First-principles data

- C3 Nb1 Ta2 [Immm, no. 71]: PBE formation energy -0.6 eV/atom
- Ag1 Hg5 Sc1 Zr1 [Amm2, no. 38]: MACE-MPA-0 (machine-learned potential) formation energy -0.1 eV/atom
- Ca6 Ge1 O2 Sn1 [P4/mmm, no. 123]: PBE (remark: doubtful: it includes the strain energy of another functional's geometry) formation energy -1.6 eV/atom
- Ge2 Hf1 O8 Zr1 [I-4, no. 82]: PBE formation energy -2.6 eV/atom
- In1 Sb3 Se4 Te2, 2D slab: PET-OMAD-S (machine-learned potential) formation energy -0.2 eV/atom
- Pt1 S8 Ta3, 2D slab: PET-OMAD-S (machine-learned potential) formation energy -0.8 eV/atom
- Cs4PBr [R-3m]: PBEsol (remark: doubtful: it includes the strain energy of another functional's geometry) formation energy -0.7 eV/atom
- Cd2Zn2SnGe3O12 [R3]: MACE-MPA-0 (machine-learned potential) formation energy -1.6 eV/atom